Relaxed structures from a DFT study of N on O's site at the perfect basal screw dislocation in ZnO (P63mc)

They can include metastable forms and reference structures, such as a clean host or a free molecule. Learned potentials proposed many of the starting structures, and made any amorphous part.

The defect in the dipole's cell (NO287Zn288, charge +2, net moment 2.2 μB), relaxed in r2SCAN:
576
Lattice="16.8602 -15.5683 1.6174 16.7856 15.5684 -1.618 0 0 12.941" pbc="T T T"
O 23.578 7.461 -0.683
Zn 10.487 8.086 -0.651
O 12.351 7.473 -0.467
Zn 21.721 8.105 -0.489
O 21.721 10.082 -0.472
Zn 12.356 10.682 -0.476
O 21.727 4.874 -0.39
Zn 12.362 5.496 -0.398
O 17.972 7.481 -0.391
Zn 16.103 8.097 -0.383
O 16.103 10.074 -0.385
Zn 17.972 10.697 -0.381
O 16.109 4.88 -0.306
Zn 17.975 5.506 -0.305
O 17.964 12.673 -0.301
Zn 16.095 13.289 -0.292
O 12.34 2.278 -0.188
Zn 21.706 2.91 -0.218
O 17.966 2.285 -0.141
Zn 16.099 2.909 -0.133
O 16.145 -0.304 0.125
Zn 18.011 0.32 0.115
O 21.815 -0.301 0.172
Zn 12.385 0.318 0.191
O 3.93 2.288 0.209
Zn 30.105 2.906 0.186
O 18.004 -2.895 0.3
Zn 16.132 -2.277 0.294
O 12.387 -2.905 0.379
Zn 21.749 -2.281 0.4
O 10.54 -0.3 0.411
Zn 23.631 0.371 0.4
O 26.318 2.249 0.374
Zn 7.713 2.868 0.461
O 23.614 -2.889 0.62
Zn 10.531 -2.264 0.579
O 7.713 4.847 0.59
Zn 26.375 5.487 0.613
O 10.526 -5.497 0.675
Zn 23.617 -4.874 0.662
O 27.35 -5.499 0.945
Zn 24.515 8.099 0.936
Zn 6.796 -4.852 0.963
O 6.789 -2.873 1.008
Zn 27.353 -2.272 1.047
O 24.536 4.846 1.022
Zn 9.55 5.475 1.007
O 9.546 7.457 0.967
O 20.778 7.482 1.126
O 13.297 10.067 1.138
Zn 20.778 10.701 1.147
O 29.205 -2.91 1.242
Zn 4.926 -2.269 1.224
O 27.363 -0.303 1.219
Zn 24.549 2.888 1.164
O 13.304 4.875 1.219
Zn 20.78 5.51 1.224
O 15.163 7.476 1.234
Zn 13.295 8.09 1.151
Zn 18.91 8.102 1.227
O 18.911 10.079 1.235
Zn 15.165 10.689 1.234
Zn 6.78 0.355 1.291
O 9.488 2.248 1.252
O 18.916 4.884 1.312
Zn 15.17 5.5 1.311
O 15.157 12.665 1.324
Zn 18.903 13.295 1.319
O 4.936 -0.295 1.435
Zn 29.214 0.314 1.437
O 20.765 2.274 1.398
Zn 13.29 2.907 1.431
O 32.956 -0.306 1.491
Zn 1.179 0.321 1.497
O 15.156 2.284 1.484
Zn 18.903 2.912 1.476
O 15.183 -13.288 1.748
O 18.964 -0.305 1.732
Zn 15.197 0.317 1.739
Zn 18.93 -12.653 1.754
O 13.335 -0.307 1.813
Zn 20.822 0.328 1.784
O 29.163 2.272 1.808
Zn 4.875 2.917 1.83
O 18.942 -10.68 1.92
Zn 15.199 -10.067 1.923
O 15.195 -2.9 1.913
Zn 18.938 -2.279 1.918
O 13.333 -10.697 2.016
Zn 20.808 -10.058 2.004
O 15.194 -8.092 2
Zn 18.939 -7.466 2.007
O 18.944 -5.489 2
Zn 15.196 -4.874 2.003
O 20.81 -2.894 2.016
Zn 13.326 -2.277 1.994
O 24.623 -0.29 2.008
Zn 9.55 0.336 2.019
Zn 27.317 2.901 1.997
O 20.808 -8.082 2.104
Zn 13.327 -7.472 2.086
O 13.33 -5.498 2.099
Zn 20.811 -4.875 2.09
O 6.708 2.256 2.052
O 9.573 -2.886 2.201
Zn 24.565 -2.266 2.24
O 27.325 4.857 2.229
Zn 6.76 5.475 2.212
O 9.581 -8.108 2.27
Zn 24.552 -7.483 2.301
O 24.558 -5.498 2.278
Zn 9.587 -4.863 2.291
O 7.733 -5.491 2.58
Zn 26.412 -4.874 2.569
Zn 7.743 -2.245 2.633
O 10.506 4.858 2.625
Zn 23.582 5.487 2.64
O 23.577 7.462 2.552
Zn 10.487 8.084 2.585
O 26.4 -2.894 2.659
Zn 21.719 8.102 2.746
O 3.985 -2.89 2.838
O 23.536 2.239 2.786
O 21.719 4.884 2.843
Zn 12.363 5.494 2.837
O 12.352 7.471 2.768
O 17.972 7.481 2.844
O 21.72 10.081 2.763
Zn 12.357 10.68 2.759
Zn 30.15 -2.286 2.864
O 7.792 -0.272 2.866
Zn 26.382 0.33 2.861
Zn 10.485 2.895 2.871
O 16.108 4.88 2.928
Zn 17.975 5.507 2.928
Zn 16.102 8.097 2.852
O 16.103 10.073 2.85
Zn 17.972 10.697 2.854
O 17.965 12.673 2.935
Zn 16.095 13.288 2.944
O 30.157 -0.315 3.046
O 12.34 2.277 3.047
Zn 21.703 2.915 3.016
O 2.124 -0.3 3.112
Zn 3.988 0.337 3.061
Zn 32.02 0.314 3.114
O 17.964 2.284 3.092
Zn 16.098 2.908 3.102
Zn 18.009 0.318 3.347
O 17.993 -13.281 3.37
Zn 16.127 -12.66 3.365
O 16.143 -0.305 3.358
O 21.766 -0.305 3.409
Zn 12.386 0.317 3.426
O 3.93 2.288 3.444
Zn 30.113 2.907 3.426
O 16.137 -10.689 3.541
Zn 18.003 -10.061 3.537
O 18.001 -2.897 3.536
Zn 16.13 -2.277 3.53
O 21.751 -10.678 3.621
Zn 12.398 -10.068 3.635
O 18.002 -8.086 3.624
Zn 16.131 -7.469 3.618
O 16.135 -5.493 3.622
Zn 18.002 -4.873 3.618
O 12.388 -2.905 3.615
Zn 21.746 -2.279 3.636
O 10.54 -0.3 3.646
Zn 23.604 0.35 3.583
O 26.312 2.239 3.602
O 12.386 -8.096 3.703
Zn 21.753 -7.474 3.722
O 21.756 -5.493 3.707
Zn 12.39 -4.879 3.715
Zn 7.713 2.867 3.697
Zn 10.531 -2.265 3.814
O 7.713 4.846 3.826
Zn 26.371 5.482 3.85
O 23.612 -8.11 3.918
Zn 10.522 -7.474 3.89
O 10.526 -5.497 3.911
Zn 23.616 -4.868 3.897
O 23.609 -2.887 3.856
O 27.352 -5.503 4.182
Zn 6.795 -4.853 4.199
O 6.789 -2.874 4.244
Zn 9.55 5.473 4.242
O 9.545 7.455 4.203
Zn 24.515 8.096 4.172
Zn 27.357 -2.277 4.285
O 24.536 4.842 4.256
Zn 24.535 2.869 4.381
O 20.776 7.485 4.362
Zn 13.295 8.089 4.386
O 13.297 10.065 4.375
Zn 20.778 10.699 4.383
O 29.212 -2.914 4.478
Zn 4.926 -2.27 4.46
O 27.369 -0.311 4.458
Zn 6.779 0.354 4.527
O 9.488 2.248 4.487
O 13.304 4.875 4.455
O 18.911 4.886 4.547
Zn 15.17 5.5 4.546
Zn 20.776 5.512 4.46
O 15.164 7.476 4.47
Zn 18.908 8.103 4.463
O 18.91 10.08 4.471
Zn 15.164 10.689 4.469
O 20.757 2.282 4.632
O 15.158 12.665 4.56
Zn 18.902 13.294 4.555
O 4.935 -0.296 4.672
O 32.961 -0.307 4.73
Zn 1.182 0.321 4.734
Zn 29.214 0.313 4.669
O 15.155 2.284 4.719
Zn 13.29 2.906 4.666
Zn 18.897 2.915 4.711
O 15.189 -13.287 4.984
Zn 18.931 -12.653 4.989
O 13.335 -0.307 5.048
O 18.948 -0.305 4.971
Zn 15.198 0.316 4.974
Zn 20.807 0.333 5.016
O 29.161 2.272 5.042
O 15.194 -2.9 5.15
Zn 4.875 2.917 5.066
O 18.943 -10.68 5.155
Zn 15.201 -10.066 5.159
Zn 20.808 -10.059 5.24
O 15.195 -8.092 5.236
Zn 18.939 -7.468 5.242
O 18.943 -5.491 5.236
Zn 15.196 -4.875 5.238
Zn 13.326 -2.277 5.23
Zn 18.936 -2.277 5.153
O 24.623 -0.285 5.216
Zn 27.308 2.894 5.222
O 13.335 -10.695 5.252
O 20.808 -8.084 5.34
Zn 13.327 -7.473 5.322
O 13.331 -5.498 5.334
Zn 20.81 -4.877 5.324
O 20.804 -2.899 5.252
Zn 9.55 0.336 5.254
O 6.708 2.256 5.288
O 9.574 -2.886 5.436
Zn 6.76 5.476 5.447
O 9.582 -8.11 5.505
Zn 24.552 -7.483 5.535
O 24.557 -5.5 5.514
Zn 9.587 -4.863 5.526
Zn 24.564 -2.257 5.466
O 27.325 4.853 5.464
O 7.733 -5.492 5.815
Zn 26.411 -4.874 5.802
O 23.577 7.459 5.787
Zn 10.487 8.084 5.819
O 26.395 -2.896 5.895
Zn 7.743 -2.245 5.868
O 10.506 4.858 5.861
Zn 23.584 5.481 5.871
O 23.53 2.248 6.019
O 12.352 7.471 6.004
Zn 21.72 8.1 5.982
O 21.721 10.08 5.999
Zn 12.356 10.681 5.993
O 3.984 -2.891 6.074
Zn 30.15 -2.285 6.099
O 7.792 -0.273 6.102
Zn 26.373 0.326 6.081
Zn 10.486 2.896 6.106
O 21.717 4.888 6.078
Zn 12.363 5.495 6.073
O 17.97 7.483 6.08
Zn 16.101 8.098 6.088
O 16.101 10.075 6.087
Zn 17.97 10.698 6.09
Zn 21.698 2.919 6.247
O 16.107 4.88 6.165
Zn 17.973 5.508 6.165
O 17.962 12.674 6.171
Zn 16.092 13.289 6.181
O 30.158 -0.314 6.283
Zn 3.986 0.336 6.298
Zn 32.02 0.315 6.348
O 12.341 2.278 6.283
O 17.961 2.286 6.33
Zn 16.095 2.909 6.338
O 2.122 -0.301 6.351
O 17.995 -13.281 6.607
Zn 16.13 -12.659 6.602
O 16.139 -0.305 6.596
O 21.757 -0.305 6.639
Zn 18.005 0.32 6.587
Zn 12.387 0.317 6.662
O 3.93 2.288 6.68
Zn 30.111 2.908 6.657
O 16.138 -10.688 6.777
Zn 18.004 -10.061 6.773
O 18.001 -2.896 6.774
Zn 16.13 -2.277 6.766
Zn 23.596 0.353 6.779
O 26.311 2.237 6.837
O 21.751 -10.677 6.858
Zn 12.395 -10.07 6.87
O 12.386 -8.096 6.939
O 18.003 -8.086 6.861
Zn 16.132 -7.469 6.854
O 16.136 -5.493 6.858
O 21.755 -5.493 6.943
Zn 18.003 -4.872 6.853
O 12.388 -2.905 6.85
Zn 21.745 -2.276 6.864
O 10.541 -0.3 6.882
Zn 7.713 2.867 6.932
Zn 21.754 -7.473 6.956
Zn 12.39 -4.879 6.951
Zn 10.531 -2.265 7.049
Zn 10.522 -7.475 7.124
O 10.526 -5.497 7.146
Zn 23.616 -4.866 7.128
O 23.607 -2.885 7.088
O 7.713 4.846 7.061
Zn 26.371 5.481 7.081
O 23.612 -8.109 7.155
O 27.35 -5.503 7.418
Zn 6.796 -4.855 7.434
O 9.544 7.458 7.438
Zn 24.514 8.094 7.407
O 6.789 -2.875 7.479
Zn 27.354 -2.274 7.515
O 24.536 4.841 7.493
Zn 9.549 5.476 7.477
Zn 24.534 2.867 7.609
O 20.776 7.486 7.599
Zn 13.295 8.091 7.622
O 13.294 10.069 7.612
Zn 20.779 10.698 7.618
O 29.208 -2.912 7.713
Zn 4.926 -2.271 7.695
O 27.365 -0.308 7.692
O 9.488 2.248 7.723
O 13.304 4.875 7.691
Zn 20.777 5.513 7.696
O 15.163 7.477 7.706
Zn 18.908 8.103 7.698
O 18.91 10.08 7.706
Zn 15.162 10.691 7.705
Zn 6.78 0.355 7.762
O 18.912 4.888 7.783
Zn 15.171 5.501 7.783
O 15.15 12.668 7.797
Zn 18.903 13.294 7.79
O 4.936 -0.296 7.907
Zn 29.21 0.317 7.897
O 20.756 2.285 7.868
Zn 13.29 2.907 7.902
Zn 18.896 2.917 7.946
O 32.95 -0.306 7.971
Zn 1.175 0.32 7.972
O 15.156 2.285 7.957
O 15.189 -13.286 8.219
Zn 18.931 -12.653 8.227
O 18.95 -0.304 8.208
Zn 15.199 0.317 8.213
Zn 20.809 0.336 8.247
O 13.336 -0.307 8.285
O 29.161 2.274 8.276
Zn 4.875 2.918 8.301
O 18.943 -10.679 8.392
Zn 15.201 -10.066 8.395
O 15.195 -2.899 8.386
Zn 18.939 -2.275 8.388
O 24.615 -0.281 8.418
Zn 27.31 2.903 8.445
O 13.336 -10.694 8.488
Zn 20.809 -10.056 8.476
O 15.196 -8.091 8.472
Zn 18.94 -7.466 8.477
O 18.945 -5.488 8.472
Zn 15.196 -4.875 8.474
O 20.81 -2.895 8.49
Zn 13.326 -2.277 8.465
Zn 9.55 0.336 8.489
O 6.708 2.256 8.523
O 20.809 -8.08 8.577
Zn 13.327 -7.473 8.556
O 13.331 -5.498 8.57
Zn 20.812 -4.874 8.558
O 9.581 -8.111 8.74
O 9.574 -2.887 8.671
Zn 24.562 -2.25 8.69
O 27.325 4.858 8.699
Zn 6.759 5.477 8.682
Zn 24.552 -7.478 8.77
O 24.553 -5.493 8.751
Zn 9.586 -4.864 8.761
Zn 26.41 -4.871 9.035
O 23.578 7.457 9.024
O 7.733 -5.494 9.051
O 26.39 -2.891 9.128
Zn 7.743 -2.245 9.103
O 10.505 4.859 9.095
Zn 23.586 5.478 9.107
Zn 10.487 8.087 9.054
O 12.35 7.473 9.239
Zn 21.721 8.1 9.218
O 21.721 10.079 9.234
Zn 12.354 10.684 9.229
O 3.984 -2.892 9.309
Zn 30.143 -2.286 9.335
O 7.792 -0.273 9.337
Zn 26.364 0.348 9.289
O 23.531 2.247 9.254
Zn 10.485 2.896 9.341
O 21.719 4.887 9.315
Zn 12.362 5.496 9.308
O 17.971 7.482 9.316
Zn 16.102 8.098 9.323
O 16.102 10.075 9.321
Zn 17.971 10.697 9.325
O 16.109 4.881 9.4
Zn 17.976 5.508 9.402
O 17.963 12.673 9.405
Zn 16.094 13.288 9.415
O 30.129 -0.312 9.53
Zn 3.986 0.336 9.532
O 12.34 2.278 9.518
Zn 21.7 2.918 9.48
O 2.122 -0.301 9.585
Zn 32.002 0.312 9.588
O 17.966 2.286 9.568
Zn 16.099 2.909 9.575
O 17.992 -13.282 9.842
Zn 16.126 -12.661 9.839
O 16.145 -0.304 9.834
Zn 18.012 0.32 9.826
O 21.769 -0.3 9.866
Zn 12.386 0.318 9.898
O 3.929 2.288 9.915
Zn 30.105 2.906 9.895
O 16.137 -10.689 10.013
Zn 18.003 -10.06 10.009
O 18.004 -2.894 10.009
Zn 16.132 -2.276 10.001
Zn 23.615 0.351 10.004
O 21.751 -10.677 10.093
Zn 12.397 -10.069 10.106
O 18.002 -8.085 10.096
Zn 16.132 -7.468 10.089
O 16.137 -5.492 10.093
Zn 18.003 -4.87 10.088
O 12.387 -2.905 10.086
Zn 21.752 -2.271 10.097
O 10.54 -0.3 10.117
O 26.318 2.243 10.065
O 12.386 -8.096 10.175
Zn 21.755 -7.467 10.192
O 21.762 -5.483 10.179
Zn 12.389 -4.879 10.185
Zn 7.713 2.869 10.167
O 23.622 -2.871 10.337
Zn 10.531 -2.264 10.284
O 7.713 4.848 10.296
Zn 26.368 5.48 10.316
O 23.611 -8.108 10.388
Zn 10.521 -7.476 10.359
O 10.526 -5.498 10.381
Zn 23.621 -4.859 10.369
Zn 24.515 8.099 10.64
O 27.347 -5.498 10.654
Zn 6.795 -4.854 10.669
O 6.789 -2.874 10.714
O 24.535 4.83 10.731
Zn 9.55 5.476 10.712
O 9.545 7.458 10.673
Zn 27.341 -2.284 10.752
Zn 24.539 2.858 10.842
O 20.778 7.483 10.836
O 13.295 10.069 10.844
Zn 4.926 -2.27 10.929
O 27.309 -0.308 10.945
O 13.304 4.876 10.925
Zn 20.781 5.51 10.934
O 15.163 7.477 10.94
Zn 13.295 8.092 10.856
Zn 18.91 8.103 10.934
O 18.911 10.079 10.941
Zn 15.164 10.689 10.94
Zn 20.779 10.7 10.852
O 29.196 -2.905 10.951
Zn 6.78 0.355 10.996
O 9.488 2.249 10.957
O 18.917 4.885 11.02
Zn 15.17 5.501 11.017
O 15.154 12.666 11.03
Zn 18.903 13.295 11.024
O 4.936 -0.296 11.141
Zn 29.184 0.311 11.145
O 20.769 2.28 11.109
Zn 13.29 2.907 11.137
O 32.952 -0.307 11.199
Zn 1.176 0.32 11.204
O 15.156 2.285 11.191
Zn 18.906 2.913 11.183
O 18.97 -0.301 11.446
Zn 15.198 0.317 11.447
O 15.182 -13.289 11.456
Zn 18.93 -12.652 11.461
O 13.336 -0.307 11.519
Zn 20.832 0.329 11.485
O 29.15 2.266 11.513
Zn 4.875 2.918 11.535
O 18.943 -10.679 11.626
Zn 15.199 -10.067 11.63
O 15.195 -2.899 11.62
Zn 18.942 -2.275 11.623
N 24.621 -0.248 11.647
O 13.333 -10.698 11.724
Zn 20.809 -10.056 11.71
O 15.195 -8.092 11.707
Zn 18.94 -7.465 11.712
O 18.947 -5.487 11.706
Zn 15.196 -4.874 11.709
O 20.815 -2.888 11.722
Zn 13.326 -2.277 11.7
Zn 9.55 0.336 11.724
Zn 27.304 2.905 11.683
O 20.809 -8.079 11.809
Zn 13.327 -7.472 11.792
O 13.331 -5.497 11.805
Zn 20.812 -4.869 11.794
O 6.708 2.257 11.757
O 9.573 -2.886 11.906
O 27.323 4.857 11.934
Zn 6.759 5.477 11.918
O 9.58 -8.113 11.976
Zn 24.551 -7.484 12.004
O 24.554 -5.499 11.983
Zn 9.587 -4.862 11.996
Zn 24.554 -2.228 11.962
O 7.733 -5.492 12.286
Zn 26.407 -4.878 12.274
Zn 7.743 -2.244 12.338
O 10.506 4.859 12.33
Zn 23.588 5.488 12.339
O 26.377 -2.893 12.369
O 3.985 -2.89 12.544
O 23.548 2.218 12.518
Zn 30.148 -2.286 12.57
O 7.792 -0.272 12.571
Zn 26.358 0.349 12.59
Zn 10.485 2.896 12.576
O 30.143 -0.313 12.748
O 2.123 -0.3 12.817
Zn 3.987 0.337 12.766
Zn 32.011 0.313 12.818
O 17.991 -13.282 13.076
Zn 16.126 -12.66 13.072
O 16.137 -10.689 13.247
Zn 18.003 -10.06 13.243
O 21.751 -10.676 13.327
Zn 12.395 -10.067 13.34
O 18.002 -8.085 13.33
Zn 16.132 -7.469 13.324
O 16.136 -5.493 13.327
Zn 18.003 -4.872 13.323
O 12.385 -8.095 13.409
Zn 21.753 -7.472 13.427
O 21.756 -5.489 13.413
Zn 12.389 -4.878 13.421
O 23.611 -8.108 13.624
Zn 10.521 -7.474 13.593
